Calculated properties

CdHg4Se (#129) by the learned potential PET-MAD, at its own relaxed structure and not DFT's → mean atomic volume of the MLFF-optimized structure 26.62 Å³/atom, formation energy from a machine learning potential at its own optimized geometries -0.195 eV per atom, MLIP energy above competing phases (MLIP-relaxed structures) 60 meV per atom
Cu2F (P-3m1) by the learned potential PET-MAD, at its own relaxed structure and not DFT's → mean atomic volume of the MLFF-optimized structure 10.75 Å³/atom, formation energy from a machine learning potential at its own optimized geometries -0.774 eV per atom, MLIP energy above competing phases (MLIP-relaxed structures) 76 meV per atom